First-principles data

1. Ti-Pd-Ga-Bi compound Ti₂Pd₂GaBi in I-42d, tetragonal, neutral Ti antisite on the Bi site, 24-atom supercell, elemental reference states: DFT-HSE06 (remark: doubtful: it includes the strain energy of another functional's geometry) formation enthalpy 2.38 eV